[an independent-particle absorption spectrum with spin-orbit coupling (PBE, with G0W0's shift)] Cs2NaIrF6 (space group Fm-3m), gap: G0W0, wavelength: 589, thickness: 500: calculated absorption onset relative to the band gap with spin–orbit coupling = 0.42 eV, polarization-dependent absorption edge shift including spin-orbit effects = 0.00 eV, linear absorption coefficient at a wavelength of 589 nm including spin-orbit effects = 0.00 per μm, upper limit of solar power conversion efficiency (PCE) for a 500 nm film with SOC included = 0.0 %, index of refraction at λ = 589 nm with spin–orbit interaction = 1.57, double refraction at a wavelength of 589 nm with spin-orbit effects included = 0.000
[an independent-particle absorption spectrum with spin-orbit coupling (r2SCAN, with HSE06's shift)] KCuTe (space group P63/mmc), gap: HSE06, wavelength: 589, thickness: 500: calculated absorption onset relative to the band gap with spin–orbit coupling = 0.13 eV, index of refraction at λ = 589 nm with spin–orbit interaction = 2.85, double refraction at a wavelength of 589 nm with spin-orbit effects included = 0.924
[an independent-particle absorption spectrum with spin-orbit coupling (r2SCAN, with HSE06's shift)] NaSbTeSe (space group P212121), gap: HSE06, wavelength: 589, thickness: 500: calculated absorption onset relative to the band gap with spin–orbit coupling = 0.01 eV, index of refraction at λ = 589 nm with spin–orbit interaction = 3.61, double refraction at a wavelength of 589 nm with spin-orbit effects included = 3.677
[an independent-particle absorption spectrum with spin-orbit coupling (PBE, with HSE06's shift)] KY2CuS4 (space group Cmcm), gap: HSE06, wavelength: 589, thickness: 500: calculated absorption onset relative to the band gap with spin–orbit coupling = 0.33 eV, polarization-dependent absorption edge shift including spin-orbit effects = 0.09 eV, linear absorption coefficient at a wavelength of 589 nm including spin-orbit effects = 0.03 per μm, upper limit of solar power conversion efficiency (PCE) for a 500 nm film with SOC included = 11.9 %, index of refraction at λ = 589 nm with spin–orbit interaction = 2.64, double refraction at a wavelength of 589 nm with spin-orbit effects included = 0.162
[an independent-particle absorption spectrum with spin-orbit coupling (PBE, with HSE06's shift)] NaBiO2 (space group C2/c), gap: HSE06, wavelength: 589, thickness: 500: calculated absorption onset relative to the band gap with spin–orbit coupling = 0.25 eV, polarization-dependent absorption edge shift including spin-orbit effects = 0.43 eV, linear absorption coefficient at a wavelength of 589 nm including spin-orbit effects = 0.17 per μm, upper limit of solar power conversion efficiency (PCE) for a 500 nm film with SOC included = 15.1 %, index of refraction at λ = 589 nm with spin–orbit interaction = 2.53, double refraction at a wavelength of 589 nm with spin-orbit effects included = 0.259